Computed values

amorphous HfO2 with 6.7 OH per nm², C atom (in C9H17N2Zr; bonded to 3 H and N; C-N 1.46 Å; one of 3 alike) of the adsorbed product of the step O-H* + ZrCp(NMe2)3 → O-Zr(C5H5)(NMe2)2* + HNMe2, coverage 0.84 per nm² by HSE06 ΔSCF on r2SCAN+rVV10 geometries (remark: its lab check passed, but had no case like this; one small patch, and a learned potential made the glass; the product may have lower forms) → C 1s core-level binding energy (CLBE, from the surface's pre-adsorption vacuum level, aligned to one measured peak) 289.70 eV
hydroxylated α-cristobalite SiO₂(101) (single silanols, 4.9 OH/nm²), C atom (in C8H20HfN2; bonded to 2 H, N and C; C-N 1.47 Å, C-C 1.53 Å; one of 3 alike) of the adsorbed product of the step O-Hf(NEt2)3* + H → O-Hf(NEt2)2* + HNEt2 (earlier: Hf(NEt2)4 binds at O-H and loses NEt2 as HNEt2), adsorbate coverage of 0.61 per nm² by HSE06 ΔSCF on r2SCAN+rVV10 geometries (remark: its lab check passed, but had no case like this; the product may have lower forms) → C 1s core-level binding energy (CLBE, from the surface's pre-adsorption vacuum level, aligned to one measured peak) 290.51 eV
hydroxylated wurtzite ZnO(0001) surface with 5.6 OH per nm² in bridge sites, C atom (in C4H12GaN2; bonded to 3 H and N; C-N 1.47 Å; one of 2 alike) of the adsorbed product of the step O-H* + Ga(NMe2)3 → O-Ga(NMe2)2* + HNMe2, adsorbate coverage of 0.92 per nm² by PBEsol ΔSCF on r2SCAN+rVV10 geometries (remark: its lab check passed, but had no case like this; the slab has an unscreened polarization field; the slab's own field lowers the top's lines by roughly 0.2 eV against the substrate's; the product may have lower forms) → C 1s core-level binding energy (CLBE, from the surface's pre-adsorption vacuum level, aligned to one measured peak) 288.77 eV
adsorbate-free β-Si₃N₄(0001), C atom (in C5H5Mg; bonded to H and 2 C, and to Si of the surface; one of 2 alike) of reacted MgCp2 (split into C5H5Mg (on N and Si) and C5H5 (on Si)), adsorbate coverage of 0.67 per nm² by HSE06 ΔSCF on r2SCAN+rVV10 geometries (remark: its lab check passed, but had no case like this; the surface is metastable, as it has a lower form; other products may be lower) → C 1s core-level binding energy (CLBE, from the surface's pre-adsorption vacuum level, aligned to one measured peak) 290.19 eV
hydroxylated α-Al2O3(0001), with 15.3 bridging OH per nm², C atom (in a molecule with no bond to the surface; bonded to 3 H and C) of intact adsorbed BuNH2, coverage 0.73 per nm² by r2SCAN ΔSCF on r2SCAN+rVV10 geometries → C 1s core-level binding energy (CLBE, from the surface's pre-adsorption vacuum level, aligned to one measured peak) 289.72 eV
hydroxyl-covered monoclinic ZrO₂(001) with a bridging OH density of 7.5 × 10¹⁴ cm⁻², C atom (in C4H10AlO; bonded to H, O and 2 C) of the adsorbed product of the step O-H* + AlMe2(OiPr) → O-AlMe(OiPr)* + CH4, adsorbate coverage of 0.93 per nm² by HSE06 ΔSCF on r2SCAN+rVV10 geometries (remark: its lab check passed, but had no case like this; the product may have lower forms) → C 1s core-level binding energy (CLBE, from the surface's pre-adsorption vacuum level, aligned to one measured peak) 291.04 eV